Computed values

r2SCAN meta-GGA predicts that a neutral Ba-site vacancy in cubic double perovskite BiLuBa2O6 (30-atom cell) has a computed widest gap near the Fermi level of 2.114 eV and a computed gap between filled and empty levels of 0.000 eV.